## Mg3Zn2CdS3Se3 (Cm)
GGA-PBE results
ε∞ (isotropic average): 5.392
orientationally averaged refractive index in the long-wavelength limit: 2.322

## lithium iron titanium oxide LiFeTiO4 (C2), neutral missing O atom (v_O) (site 3 of 4), 28 atoms per supercell
GGA-PBE results
mean radial shift ⟨Δr⟩ of the defect's first neighbours (negative if inward): 0.030 Å
maximum host-atom displacement Δr_max: 2.221 Å

## Cd3S2Se(0 1 0) slab (Imm2), 18.8 Å slab
TPSS results
remark: doubtful: it includes the strain energy of another functional's geometry
surface formation energy: 0.34 J m-2

## rhodium tantalum oxide RhTaO4 (I41md), (1 1 0) face, 4.7 Å slab
HSE06@PBE results
calculated Eg^dir: 2.839 eV

## lanthanum indium chloride La3In4Cl (I4/mcm)
MACE-MPA-0 (machine-learned potential) results
mean atomic volume: 28.7 A^3/atom

## nickel indium bismuth antimonide Ni6In2BiSb (Pmm2), Mn substituting for Ni (Mn_Ni) (next to 1 Bi, 2 In, 6 Ni and 2 Sb), 8.33% Mn doping
GGA-PBEsol results
density of states within about 0.4 eV of the Fermi energy: 0.652 states/eV per atom
spin polarization near the Fermi level: -9.34 %
total magnetization of the cell: 3.25 Bohr magnetons
maximum site-projected spin moment: 2.478 Bohr magnetons

## PbSnSSe (R3m)
PBE+SOC results
remark: doubtful: it includes the strain energy of another functional's geometry
formation enthalpy: -0.45 eV/atom

## indium gallium phosphide In2GaP3 (Imm2), (0 1 0) face, 6.1 Å slab
rSCAN results
conduction band minimum below the vacuum level: 4.41 eV

## elpasolite Cs2F6NaSc (Fm-3m)
revPBE results
formation enthalpy: -3.20 eV/atom

## In2SSe (P-3m1), two-dimensional structure, number of layers: 3
r²SCAN+D4 results
cleavage energy: 0.21 J m-2

## manganese germanide Mn3Ge (P63/mmc), (0001) face, 4.2 Å slab
GGA-PBE results
average nearest-neighbor distance ⟨dNN⟩: 2.478 Å
z_max − z_min of the slab's atomic positions: 2.667 Å
minimum nearest-neighbour distance: 2.434 Å

## hexagonal O3Y2(11-20) slab (P-3m1), 7.3 Å slab
HSE06@PBE results
calculated Eg^dir: 4.339 eV
expt.: bulk O3Y2 (Ia-3): band gap 5.6 eV (approximate)

## Ga4SSe3 (Cm)
PBE+D3(BJ) results
formation enthalpy: -0.59 eV/atom

## zinc-blende GeSi, neutral missing Si atom (v_Si), 54 atoms per supercell
r²SCAN+rVV10 results
remark: doubtful
total magnetization of the cell: 0.222 Bohr magnetons
maximum site-projected spin moment: 0.014 Bohr magnetons

## BrPZn2 (P3m1)
PBEsol+D3(BJ) results
isotropic shear modulus μ (Hill approximation): 15.87 GPa
VRH Young's modulus: 42.78 GPa
second-order elastic constant C11: 103.4 GPa
second-order elastic constant C12: 57.03 GPa
second-order elastic constant C13: 16.07 GPa
second-order elastic constant C33: 65.05 GPa

## WMoSe2Te2 (Pm), sheet, 2 layers
rev-vdW-DF2 results
average nearest-neighbor distance ⟨dNN⟩: 2.604 Å
height difference Δz between the highest and lowest atoms: 10.76 Å
mean spacing of neighbouring layers: 6.973 Å

## Hg2S4SeZn3(0 1 0) slab (Imm2), 5.9 Å slab
GGA-PBEsol results
average nearest-neighbor distance ⟨dNN⟩: 2.356 Å
z_max − z_min of the slab's atomic positions: 4.389 Å
minimum nearest-neighbour distance: 2.276 Å

## alpha-cristobalite O2Si(0 0 1) slab (P41212), 10.7 Å slab
MACE-MPA-0 (machine-learned potential) results
surface formation energy: 1.89 J m-2
expt.: O2Si (phase not stated): mean surface energy 0.287 J/m² (surface free energy in vacuo)

## indium gallium nitride In3GaN4 (Pm), Cd substituting for Ga (Cd_Ga), 1/4 substitution
PET-OMat-S (machine-learned potential) results
energy of substitution: 2.25 eV

## Ba2TiRuO6 (P4/mmm), Nb substituting for Ti, 1 in 4
GGA-PBE results
unit-cell parameter a: 4.030 Å
c-axis lattice parameter: 8.092 Å
average of the 6 shortest interatomic distances from the doping site: 2.003 Å
relative change in mean atomic volume: 1.284 %

## hafnium cobalt silicide HfCoSi (F-43m)
GGA-PBE results
second-order elastic constant C11: 248.0 GPa
second-order elastic constant C12: 112.9 GPa
second-order elastic constant C44: 40.36 GPa
VRH Poisson's ratio: 0.358
speed of sound (longitudinal, polycrystalline): 4.962 km/s
polycrystalline transverse sound velocity: 2.336 km/s

## TaAl intermetallic (R-3m)
GGA-PBE results
mean atomic volume: 17.3 A^3/atom

## Al4As3F3(0 1 0) slab (Cm), 5.9 Å slab
HSE06@PBE results
calculated Eg^dir: 1.946 eV

## potassium yttrium sulfide KYS2 (R-3m), (11-20) face, 8.1 Å slab
AM05 results
surface formation energy: 0.67 J m-2